Calculated properties

The band of the C-C stretch of CH bonded to two C and Hf (the higher in wavenumber of 2 such; 2 modes per cell) at the reacting site after the step O-Hf(C5H5)(NMe2)(OH)* + H2O → O-Hf(C5H5)(OH)2* + HNMe2 (earlier: HfCp(NMe2)3 binds at O-H and loses NMe2 as HNMe2, then H2O replaces the grafted group's NMe2 with OH, releasing HNMe2) on hydroxylated α-cristobalite SiO2(101) (single silanols, 4.9 OH/nm²) (supercell cross-section 1.6 nm²) was studied in DFT-PBEsol (remark: the product may have lower forms), where its mean length of the stretching bonds equals 1.419 Å.